Calculated properties

At the PET-OMAD-S+D3(BJ) (machine-learned potential) level, LaYO3 [P3m1] (-0.75% uniaxial strain along [0001]) shows a frequency of the lowest Γ-point optical mode (negative values denote imaginary frequencies) of 144.8 cm-1.
According to DFT (PBE), ZnO has a frequency of the lowest Γ-point optical mode (negative values denote imaginary frequencies) of 89.85 cm-1.
At the DFT (PBE) level, rock-salt YN [Fm-3m] (-0.8% uniaxial strain along [110]) shows a frequency of the lowest Γ-point optical mode (negative values denote imaginary frequencies) of 157.4 cm-1.
According to PET-MAD-S 1.6 (machine-learned potential), Cd2Hg5S7 [No. 160] has a frequency of the lowest Γ-point optical mode (negative values denote imaginary frequencies) of 14.07 cm-1.
At the MACE-MPA-0+D3(BJ) (machine-learned potential) level, AsSb3SeTe5 [No. 8] shows a frequency of the lowest Γ-point optical mode (negative values denote imaginary frequencies) of -55.01 cm-1.
At the MACE-MPA-0 (machine-learned potential) level, Sn2SeTe [No. 123] shows a frequency of the lowest Γ-point optical mode (negative values denote imaginary frequencies) of -69.64 cm-1.
At the DFT (PBEsol) level, TiCo [No. 221] (under biaxial strain of +1.5% in the (001) plane) shows a frequency of the lowest Γ-point optical mode (negative values denote imaginary frequencies) of 226.2 cm-1.
According to MACE-MPA-0 (machine-learned potential), NaBiO3 [R3c] (on the lattice of NaNbO3) has a frequency of the lowest Γ-point optical mode (negative values denote imaginary frequencies) of 142.6 cm-1.
According to DFT (PBE), TaWN2 [No. 25] (under biaxial strain of +3% in the (010) plane) has a frequency of the lowest Γ-point optical mode (negative values denote imaginary frequencies) of 97.70 cm-1.
At the PET-MAD-S 1.6 (machine-learned potential) level, SnSi9 [I-4m2] (+1% uniaxial strain along [001], other dimensions held) shows a frequency of the lowest Γ-point optical mode (negative values denote imaginary frequencies) of 79.40 cm-1.
At the DFT (PBE) level, PbZrO3 [Amm2] shows a frequency of the lowest Γ-point optical mode (negative values denote imaginary frequencies) of -64.80 cm-1.
At the PET-OMat-S (machine-learned potential) level, CuAu-I-type Ga2SbAs ((001) in-plane biaxial strain of +1%, no out-of-plane cell relaxation) shows a frequency of the lowest Γ-point optical mode (negative values denote imaginary frequencies) of 64.16 cm-1.
According to DFT (PBEsol), InGaAl2O6 [No. 8] (under biaxial strain of -3% in the (010) plane) has a frequency of the lowest Γ-point optical mode (negative values denote imaginary frequencies) of 93.81 cm-1.
At the r2SCAN meta-GGA level, half-Heusler MgNiBi [No. 216] shows a frequency of the lowest Γ-point optical mode (negative values denote imaginary frequencies) of 154.2 cm-1.
At the DFT (PBEsol) level, BiSbO4 [Cmmm] (at 12 GPa) shows a frequency of the lowest Γ-point optical mode (negative values denote imaginary frequencies) of -83.41 cm-1.
According to MACE-MPA-0 (machine-learned potential), Pb2TiRuO6 [No. 87] has a frequency of the lowest Γ-point optical mode (negative values denote imaginary frequencies) of -30.89 cm-1.
At the PET-OMAD-S (machine-learned potential) level, a freestanding sheet of InSbSTe2 shows a frequency of the lowest Γ-point optical mode (negative values denote imaginary frequencies) of 22.63 cm-1.
At the DFT (PBEsol) level, RuSi [No. 198] (lattice parameters set to CoSi values) shows a frequency of the lowest Γ-point optical mode (negative values denote imaginary frequencies) of 210.5 cm-1.
According to MACE-MPA-0 (machine-learned potential), EuSrTi2O6 [No. 123] has a frequency of the lowest Γ-point optical mode (negative values denote imaginary frequencies) of -28.56 cm-1.
At the PET-OMAD-S (machine-learned potential) level, Ti3VSi2Ge2 [No. 47] (12 GPa) shows a frequency of the lowest Γ-point optical mode (negative values denote imaginary frequencies) of 32.27 cm-1.
At the DFT (PBEsol) level, MgCrO2 [No. 123] (remark: not the ground state) shows a frequency of the lowest Γ-point optical mode (negative values denote imaginary frequencies) of 69.98 cm-1.
As measured, CdF2 (Fm-3m) has a refractive index of 1.56 (at 589 nm, 298 K). As measured, CdF2 (fluorite, Fm-3m) has an electronic permittivity of 2.4. According to PBE+U, CdF2 [P42/mnm] has a frequency of the lowest Γ-point optical mode (negative values denote imaginary frequencies) of 45.64 cm-1, a mean clamped-ion dielectric constant of 2.548, a mean long-wavelength refractive index of 1.596 and a double refraction (ne − no) of 0.042.
According to PET-OMat-S (machine-learned potential), NiPd3 [No. 221] has a frequency of the lowest Γ-point optical mode (negative values denote imaginary frequencies) of 137.7 cm-1.
At the PET-OMAD-S (machine-learned potential) level, CsGeI2Br [No. 47] ((001) in-plane biaxial strain of +2%, no out-of-plane cell relaxation) shows a frequency of the lowest Γ-point optical mode (negative values denote imaginary frequencies) of -111.1 cm-1.
According to rev-vdW-DF2, TaNbP2 [No. 44] (under biaxial strain of +2% in the (001) plane) has a frequency of the lowest Γ-point optical mode (negative values denote imaginary frequencies) of 147.5 cm-1.
According to MACE-MPA-0 (machine-learned potential), TiWO5 [No. 38] has a frequency of the lowest Γ-point optical mode (negative values denote imaginary frequencies) of -364.6 cm-1.
At the GFN1-xTB (tight binding) level, SiC [No. 166] (+1.6% [11-20] uniaxial strain, lateral dimensions fixed) shows a frequency of the lowest Γ-point optical mode (negative values denote imaginary frequencies) of 202.1 cm-1.
According to MACE-MPA-0+D3(BJ) (machine-learned potential), KLiO2 [P63/mmc] has a frequency of the lowest Γ-point optical mode (negative values denote imaginary frequencies) of -29.07 cm-1.
According to PW91, InN has a frequency of the lowest Γ-point optical mode (negative values denote imaginary frequencies) of 81.25 cm-1.
According to EAM (force field), Fe2CoAl [No. 123] (remark: doubtful: it relaxed to a cell whose proportions differ from the given one's by over 8%) has a frequency of the lowest Γ-point optical mode (negative values denote imaginary frequencies) of 188.3 cm-1.
According to r2SCAN+SOC, La3Pb [No. 221] has a frequency of the lowest Γ-point optical mode (negative values denote imaginary frequencies) of 66.95 cm-1.
At the DFT-LDA level, GaSe [No. 12] (remark: doubtful: it relaxed to a cell whose proportions differ from the given one's by over 8%) shows a frequency of the lowest Γ-point optical mode (negative values denote imaginary frequencies) of 96.91 cm-1.